First-principles data

[HSE06 hybrid DFT] monoclinic HfO₂ (P2₁/c), Hᵢ–Hᵢ, μ_tot(q = +1) = 1 μB, μ_tot(q = 0) = 0 μB, q = 0 in a metastable atomic configuration (remark: one charge is never the lowest (negative U); a lower electronic state was found; such barriers missed their lab check, and real ones can be far lower): classical barrier to electron trapping by the defect in charge state +1, from configuration-coordinate curves = 0.04 eV, electron capture barrier from Marcus theory (initial charge state +1) = 0.05 eV